| Formula | Space group | System | Functional | Remark | Result |
|---|---|---|---|---|---|
| TlNdTe₄(310) surface | P4/nbm | - | r²SCAN+rVV10 | 4f levels left out | ionisation potential from a semi-local functional 4.26 eV; semi-local DFT electron affinity (EA) 3.96 eV |
| AlSi₃₈BC₃₈N₂ | Pm | - | r2SCAN | - | mean atomic volume 10.2 Å³/atom |
| TlInCl6 | C2 | (001) surface | HSE06, with the vacuum from r²SCAN+rVV10 | - | HSE06 ionisation potential (IP) 8.91 eV; depth of the HSE06 conduction band minimum below the vacuum level 5.30 eV |
| ZrAlSi(112) surface | I4₁/amd | - | r2SCAN | - | E_vac − E_F 3.91 eV |
| Ge:Ga ([Ga] = 10^20.44 cm⁻³) grown at 800 °C | - | - | VASP (PBEsol) | - | log₁₀ of the valence-band hole concentration in cm⁻³ 20.44; acceptor depth 0.00790 eV; log₁₀(compensating charge density/cm⁻³) 12.13 |
| TbPtP | P6̄m2 | - | PBEsol | 4f moments left out | magnetic moment per atom 0.00 μB/atom |
| Si(001) surface with 1 Sb, 1 Si and 3 H atoms added (configuration 077146) | - | - | Our DFT code (PBEsol) | - | energy relative to the starting structure -1.36 eV |
| 1T-rhodium ditelluride(0001) surface | - | - | RPBE | - | RPBE adsorption energy of C 4.55 eV; ΔE_CH₃* (RPBE) 1.05 eV; energy of adsorption of C minus that of CH₃ using the Hammer–Hansen–Nørskov revised PBE (RPBE) functional 3.50 eV |
| Ni₆InSb | Fm3̄m | - | r2SCAN | - | crystallographic density D_x 9.75 g/cc; atomisation energy per atom 4.19 eV/atom; D(E_F) 0.627 per eV per atom |
| TiPtAl₃ | I4/mmm | - | r2SCAN | - | calculated energy band gap 0.00 eV |
| La₂Pa₆As₇ | Fm3̄m | - | r2SCAN | - | crystallographic density D_x 9.01 g/cc; formation energy with respect to competing phases 215 meV/atom; atomisation energy per atom 5.49 eV/atom; D(E_F) 0.97 per eV per atom |
| PaOs₃B | Pm3̄m | - | r2SCAN | - | mean atomic volume 14.9 Å³/atom |
| LuNiBC(001) surface | P4/nmm | - | learned potential, on a structure that it relaxed and DFT didn't | - | E_ads(N) (MLIP relaxation and energy) -0.16 eV; E_ads(O) (MLIP relaxation and energy) -0.17 eV; ΔE_ads(N*) − ΔE_ads(O*) (MLFF energies, MLFF-optimised structures) 0.01 eV |
| Rh/Ru(0001) surface (T = 100 °C, p = 100 Pa) | - | - | RPBE | counted from water less hydrogen | ΔE_O 0.74 eV |
| MgTe, doped with 10^18 cm⁻³ As, grown at 600 °C with anion share 0.1 | - | - | VASP (PBEsol with hybrid band edges) | - | log₁₀ of the valence-band hole concentration in cm⁻³ 5.282; log₁₀(compensating charge density/cm⁻³) 18; dopant supersaturation 0.404 eV |
| PdCuZn₂ | Pmmn | - | r2SCAN | - | E_f -0.33 eV/atom |
| CN/Ge₁Si₁/Br under 2% tensile strain at an electron density of 2×10¹³ cm⁻² | - | - | Our DFT code (LDA, rigid bands) | - | Stark shift of E_g 1 meV; gate voltage -2.20 V; capacitance-equivalent thickness (CET) 1.93 nm |
| OV⁰ defect in cubic SiC at a strain of (+0.5, +0.5, −2)% | - | - | Our DFT code (PBE) | - | E_ZPL 1.281 eV; Huang-Rhys (HR) factor S 0.917; radiative recombination lifetime 31.6 ns |
| CrUO₅(SO₄) | P2₁/c | - | HSE06 | - | calculated minimum direct energy gap 3.76 eV |
| MgO: MgO with 2 B and 1 H added, and 3 Mg removed, in charge state −2, structure ce5ae3 | - | - | Our DFT code (PBEsol) | - | energy relative to the starting structure -3.52 eV |
| VCu2Ga5 | I4/mmm | - | r2SCAN | - | crystallographic density D_x 7.69 g/cc; formation energy with respect to competing phases 139 meV/atom; atomisation energy per atom 3.39 eV/atom; D(E_F) 0.31 per eV per atom |
| Ga₁₇In₁₉N₃₆ (10 nm thick) with Be-O defects | - | - | HSE06 with charge correction, with the valence edge from PBE+U shifted to HSE06 | - | trap level above the valence band edge 0.1658 eV |
| zuktamrurite (iron diphosphide) | - | - | r2SCAN | - | mean atomic volume 12.6 Å³/atom |
| KAcMo2O8 | I-4 | - | r2SCAN | - | magnetic moment per atom 0.00 μB/atom |